otherwise clean Si(001)-2×1, reaction F* + H* → HF(g) (recombinative desorption) at the two atoms of one dimer (Ge-F and Ge-H), 2.36 nm² cell
functional: HSE06-D3(BJ)//r²SCAN+rVV10
remark: r2SCAN+rVV10 missed its lab check on barriers
activation barrier: 1.76 eV
reverse barrier (from the adsorbed products): 0.55 eV

bare GaN(11-20) surface, reaction Be (adatom) + Ga (top layer) → Be (top layer) + Ga (adatom) (an adatom's exchange into the top layer), slab model with a 1.14 nm² lateral cell
functional: RPBE//r²SCAN+rVV10
remark: not checked against measurements
activation barrier: 0.61 eV
reverse barrier: 2.63 eV

bare Ag(111), reaction MoO2Cl2 → MoO2Cl* + Cl* (dissociative adsorption), 1.15 nm² cell
functional: RPBE//r²SCAN+rVV10
remark: r2SCAN+rVV10 missed its lab check on barriers; the saddle may be that of another motion
activation barrier (from the start of the path): 0.12 eV
transition-state energy (relative to the separated reactants): 0.74 eV
reverse barrier: 0.03 eV
overall barrier (largest rise from any state to a later one): 0.80 eV

α-cristobalite SiO2(101) surface with a single-silanol density of 4.9 nm⁻², reaction O-Hf(NEt2)3* + NH3 → O-Hf(NH2)(NEt2)2* + HNEt2 (co-reactant's ligand exchange; following O-H* + Hf(NEt2)4 → O-Hf(NEt2)3* + HNEt2; the grafted Hf is bonded to one O and one OH of the surface), slab model with a 1.63 nm² lateral cell
functional: HSE06-D3(BJ)//r²SCAN+rVV10
remark: r2SCAN+rVV10 missed its lab check on barriers; a higher saddle may lie on the way; a lower path may exist
activation barrier (from the adsorbed state): 1.11 eV
transition-state energy (relative to the separated reactants): 0.45 eV
reverse barrier (from the adsorbed products): 0.53 eV

bare amorphous HfO2, etch step *OH + *OH → *O + H2O(g) (H2O forming from OH and a neighbouring OH; once the site has reacted with 2 HF), 1.19 nm² cell
functional: rev-vdW-DF2//r²SCAN+rVV10
remark: not checked against measurements; one patch of a glass that a learned potential made; the initial surface may have a lower form
activation barrier: 1.51 eV
reverse barrier (from the adsorbed products): 0.55 eV

otherwise H-covered Si(001)-2×1, reaction B2H6(g) → BH3* + BH3(g) (dissociative adsorption; one BH3 stays on the Ga atom) at the two atoms of one dimer (bare Si and bare Ga), 2.36 nm² cell
functional: HSE06-D3(BJ)//r²SCAN+rVV10 with a ωB97M-V cluster correction
remark: r2SCAN+rVV10 missed its lab check on barriers; the products lie above the transition state; the saddle covers only part of the step
activation barrier (from the adsorbed state): 0.54 eV
transition-state energy (relative to the separated reactants): 0.16 eV
overall barrier (largest rise from any state to a later one, desorption included): 0.75 eV

bare C54-phase TiSi2(001), reaction C4H10O3P* → C4H10O2P* + O* at a full inhibitor layer of butylphosphonic acid (bound by BuPO3H2 → PC4H10O3* + H*; 3.8 per nm²), 1.57 nm² of surface per supercell
functional: RPBE//r²SCAN+rVV10
remark: r2SCAN+rVV10 missed its lab check on layers' densities and losses; a higher saddle may lie on the way; the slab has a lower form
activation barrier: 1.33 eV

ScF3(100), fivefold site, ligand transfer F* + AlCl(CH3)2 → CH3* + AlFCl(CH3), which hands CH3 to a top Sc atom (originally bonded to 5 F), periodic surface cell, 1.62 nm² in area
functional: RPBE//r²SCAN+rVV10
remark: r2SCAN+rVV10 missed its lab check on barriers; a higher saddle may lie on the way; a lower path may exist; the barrier may be largely the molecule's release from another site
activation barrier (from the adsorbed state): 0.98 eV
transition-state energy (relative to the separated reactants): 0.09 eV
reverse barrier (from the adsorbed products): 0.25 eV

H-covered 4H-SiC(000-1) with bilayer steps, apart from the reacting sites, reaction CH3Cl(g) → CH3* + Cl* (dissociative adsorption; CH3 goes to the Si atom and Cl to the C atom) at an atom of a step's edge and the lower terrace's nearest (bare Si and bare C), slab model with a 2.62 nm² lateral cell
functional: HSE06-D3(BJ)//r²SCAN+rVV10
remark: r2SCAN+rVV10 missed its lab check on barriers; a lower path may exist
activation barrier (from the adsorbed state): 0.84 eV
transition-state energy (relative to the separated reactants): -0.06 eV
reverse barrier: 2.78 eV

Mo(110) with a (2×1) overlayer of 0.5 ML O in threefold hollow sites, reaction RuO4 → RuO3* + O*, 1.12 nm² of surface per supercell
functional: optB88-vdW//r²SCAN+rVV10
remark: r2SCAN+rVV10 missed its lab check on barriers; a higher saddle may lie on the way; includes a rearrangement of the surface; other bonds change too; the adsorbed molecule has a nearly broken bond
activation barrier (from the adsorbed state): 0.41 eV

Si(100)-2×1 with both atoms of every dimer capped by a single H, reaction Si-H* + SiH(NMe2)3 → Si-SiH(NMe2)2* + HNMe2 (ligand exchange on a hydrogen-ended surface), slab model with a 1.18 nm² lateral cell
functional: HSE06-D3(BJ)//r²SCAN+rVV10
remark: not checked against measurements
activation barrier (from the adsorbed state): 1.03 eV
transition-state energy (relative to the separated reactants): 0.37 eV
reverse barrier (from the adsorbed products): 0.84 eV
overall barrier (largest rise from any state to a later one, desorption included): 1.03 eV

hydroxylated alpha-Al2O3 (0001) surface with 15.3 bridging OH groups per square nanometre, reaction O-H* + O-TiCl3* → (O)2TiCl2* + HCl (later ligand exchange; following O-H* + TiCl4 → O-TiCl3* + HCl; the grafted Ti is bonded to one O and two OH of the surface), slab model with a 1.37 nm² lateral cell
functional: RPBE//r²SCAN+rVV10
remark: r2SCAN+rVV10 missed its lab check on barriers
activation barrier: 0.93 eV
reverse barrier (from the adsorbed products): 0.47 eV
overall barrier (largest rise from any state to a later one, desorption included): 0.93 eV